Calculated properties

r2SCAN+rVV10 run on fluorosilicate glass (SiOF) with 7 atomic percent fluorine (model composition Si₃₆F₈O₆₈), reaction Si-F + HCl → Si-Cl + HF of one molecule with one Si-F bond, at one 1.58 Å bond picked as typical, with the attacked Si bonded to F at 1.58, O at 1.60, O at 1.60 and O at 1.63 Å, and the leaving F to 1 Si, with the molecule beside it, before it reacts (remark: the glass is a bond-switching model) finished: distance of the departing fluorine atom from the attacked silicon atom = 1.59 Å, distance of the molecule's chlorine atom from the attacked silicon atom = 4.12 Å, internuclear distance r from the transferred H to the Cl of the attacking molecule = 1.29 Å, distance d(F–H) between the leaving and transferred atoms = 1.77 Å